{"compound": "CaCdFeGaO5", "space_group": "P212121", "method": "r²SCAN+U", "OER overpotential [V]": 1.07, "free energy change from *OH to *O [eV]": 2.30, "OH adsorption free energy [eV]": 0.62}
{"compound": "TiMn2NiO6", "space_group": "R-3", "method": "r²SCAN+U", "OER overpotential [V]": 0.55, "free energy change from *OH to *O [eV]": 1.78, "OH adsorption free energy [eV]": 0.90}
{"compound": "TiHfPtSr3O9", "space_group": "P21/c", "method": "r²SCAN", "OER overpotential [V]": 0.44, "free energy change from *OH to *O [eV]": 1.67, "OH adsorption free energy [eV]": 0.40, "abs(ΔG_O* − ΔG_OH* − 1.6 eV) [eV]": 0.07}
{"compound": "Cm2MoO6", "space_group": "C2/c", "method": "r²SCAN+U", "OER overpotential [V]": 1.33, "free energy change from *OH to *O [eV]": 0.84, "OH adsorption free energy [eV]": -0.55, "abs(ΔG_O* − ΔG_OH* − 1.6 eV) [eV]": 0.76}